| crystal | space group | case | theory | remark | result | measured |
|---|---|---|---|---|---|---|
| D022 NbAl3 | I4/mmm | at 10 GPa | DFT-LDA | doubtful | electronic DOS in a window of about ±0.2 eV centered on the Fermi energy 0.121 states/eV per atom | - |
| wurtzite GaN | P63mc | -1.5% biaxial strain in the (0001) plane | r2SCAN meta-GGA | - | calculated lowest direct band-gap energy E_dir 2.574 eV | unstrained GaN (wurtzite, P63mc): band gap 3.42 eV |
| Al3AsSb2 | P3m1, No. 156 | uniaxial [0001] strain of +3% | DFT (PBEsol) | - | volume per atom 27.6 Å³ per atom | - |
| lanthanum hexaboride (LaB6) | Pm-3m, No. 221 | - | PET-OMAD-S (machine-learned potential) | without LO-TO splitting | ω_max(Γ) 1234 cm^-1 | highest zone-centre phonon 1262 cm⁻¹ (single crystal, A1g mode, highest of the Raman-active modes, Raman scattering) |
| zinc silicon nitride (ZnSiN2) | R-3m, No. 166 | (11-20) biaxial strain, ε = +1% | DFT (PBEsol) | - | volume per atom 8.7 Å³ per atom | - |
| rock-salt TiN | Fm-3m | -3.6% uniaxial strain along [110], other dimensions held | DFT (PBE) | - | electronic DOS in a window of about ±0.2 eV centered on the Fermi energy 0.409 states/eV per atom; mean magnitude of the group velocity on the Fermi surface 7.109 10⁵ m/s; Drude ħω_p (rms average over x, y and z) 7.849 eV; mean ρ_0 × λ over crystal directions 5.954 10⁻¹⁶ Ω m²; strain energy per atom 21.90 meV atom⁻¹; applied uniaxial stress (σ > 0 for tension) -20.95 GPa | unstrained TiN (Fm-3m): plasma energy 7 eV |
| CaGeN2 | R-3m, No. 166 | - | DFT (PBEsol) | - | total (electronic + ionic) dielectric constant 9.7 | - |
| NaNCO | R3m, No. 160 | (11-20) biaxial strain, ε = +1% | r2SCAN meta-GGA | - | a-axis length 3.580 Å; c 15.22 Å; ρ 1.935 g cm⁻³; ⟨d_NN⟩ 1.506 Å; minimum distance from Na to its nearest neighbors 2.428 Å; maximum distance from Na to its first-shell neighbors 2.478 Å | unstrained NaNCO (F5_1 type, R3m): density 1.937 g/cm³; unstrained NaNCO (R3m): a = 3.576, c = 15.1 Å |
| rocksalt zirconium nitride | - | - | DFT (PBEsol) | - | a-axis length 4.554 Å; ρ 7.399 g cm⁻³; ⟨d_NN⟩ 2.277 Å; minimum distance from Zr to its nearest neighbors 2.277 Å; maximum distance from Zr to its first-shell neighbors 2.277 Å | a = 4.577 Å (fcc), density 7.349 g/cm³ (NaCl type, X-ray density) |
| W5Mo3 | R32 | - | PET-OMat-S (machine-learned potential) | - | elastic constant C44 150.4 GPa; isotropic Poisson ratio (VRH) 0.306; v_L (polycrystal) 5.196 km/s; aggregate shear-wave velocity V_S 2.745 km/s; Debye temperature derived from elastic moduli 360.6 K | - |
| zinc selenide (ZnSe) | - | at a pressure of 0.5 GPa | mBJ | - | hole effective mass (harmonic mean over directions) 0.396 m0 | ZnSe (F-43m) at ambient pressure: hole mass 0.6 m_e (density-of-states) |
| lead titanate (PbTiO3) | P4mm, No. 99 | (001) biaxial strain, ε = +1.5% | DFT (PBE) | doubtful: it relaxed to a cell whose proportions differ from the given one's by over 8% | strain energy per atom 2.976 meV atom⁻¹; mean in-plane stress σ_∥ (positive = tensile) 2.197 GPa | - |
| ZnTe | F-43m | +2% uniaxial strain along [111] | GLLB-SC | - | conduction-band effective mass 0.10 m0 | unstrained ZnTe (F-43m): electron mass 0.12 m_e (average weighted mass) |
| KTaO3 | Pm-3m | at 20 GPa | DFT (PBE) | doubtful | hole effective mass (harmonic mean over directions) 1.326 m0 | - |
| wurtzite boron nitride | - | at a pressure of 16 GPa | GW (G0W0@PBE) | - | calculated E_g 6.65 eV | BN (phase not stated) at ambient pressure: band gap 6.4 eV (300 K, indirect) |
| Ca2PBr | R-3m, No. 166 | - | DFT (PBEsol) | - | total (electronic + ionic) dielectric constant 12.9 | - |